DFT results

With B3LYP-D4/C-PCM with no outer waters, we obtain for [Cu(C$_{2}$H$_{8}$N$_{2}$)$_{2}$]⁺ dissolved in water (distorted tetrahedral, singlet, ligand bound by 4 amine N; ligand, in any protonation state: ethylenediamine) a shortest bond length from Cu to the ligand's amine N of 2.140 Å and a longest bond length from Cu to the ligand's amine N of 2.153 Å.